First-principles data

reaction Rh(acac)(cod)* → Rh(CH3C(O)CHC(CH2)O)(cod)* + H* on Rh(211) precovered with 4.5 Si per nm², 1.78 nm² cell, acac: acetylacetonate, cod: 1,5-cyclooctadiene by RPBE//rev-vdW-DF2 (remark: the clean surface was searched harder than the layer; it binds differently on the clean surface) => energy of the transition state less that on the clean surface, both relative to the gas 0.14 eV
reaction CH3OH* → CH2OH* + H* on Ru(0001) precovered with 1.3 hfac per nm², 1.59 nm² cell, hfac: hexafluoroacetylacetonate by RPBE//rev-vdW-DF2 (remark: the clean surface's cell may differ in width) => energy of the transition state less that on the clean surface, both relative to the gas -0.10 eV
reaction Ir(EtCp)(cod)* → Ir(EtCp)* + cod* on Ir(111) precovered with 3.7 NH per nm², 1.61 nm² cell, cod: 1,5-cyclooctadiene by rev-vdW-DF2 (remark: this method missed its lab check on clean surfaces' barriers; the layer has a lower arrangement that the search missed; the search may have missed a lower arrangement of the layer; only an estimate, as no saddle converged; it binds differently on the clean surface; DFT didn't follow the whole path; the clean surface's value is doubtful) => energy of the transition state less that on the clean surface, both relative to the gas 0.75 eV
reaction MoCp2Cl2* + Si* → MoCp2Cl* + SiCl* on Mo(110) precovered with 11.4 Si per nm², 1.75 nm² surface supercell by RPBE//rev-vdW-DF2 (remark: the clean surface was searched harder than the layer; it binds differently on the clean surface; the clean surface's cell may differ in width) => energy of the transition state less that on the clean surface, both relative to the gas 0.92 eV